formula, symmetry, case, functional, remark, surface energy σ [J/m^2]
orthorhombic V2Ni2Ga2Ge7 (011), Imm2, spin polarisation off, r²SCAN, may be polar, 1.4
tetragonal AlTi3V2N3 (001), P4/mmm, -, r²SCAN, -, 1.6
Mo3Si4, I4/mmm, (112) surface, r²SCAN, -, 2.4
SrY2Te4, P2/m, (001) surface, r2SCAN+rVV10, -, 0.5
tetragonal SrCaAuSb (100), P4/nmm, -, r²SCAN, -, 0.6
rhombohedral LiVO3 (11-23), R3c, -, r²SCAN, may be polar, 0.8
BiMgSe2, R-3m, (10-14) surface, r2SCAN+rVV10, perhaps lowered by a distortion, 0.1
KNaNbOF5, Pna21, (210) surface, r²SCAN, perhaps lowered by a distortion, 0.3
tetragonal NaLiCa4Sb2O2 (100), P4/mmm, -, r2SCAN+rVV10, -, 1.0
AlGe2As, Pmn21, (100) surface, r²SCAN, -, 1.0
triclinic Zn(OH)2·H2O (010), P1, -, r²SCAN, may be polar, 0.9
tetragonal K2ZnV2O7 (102), P-421m, -, r2SCAN+rVV10, perhaps lowered by a distortion, 0.5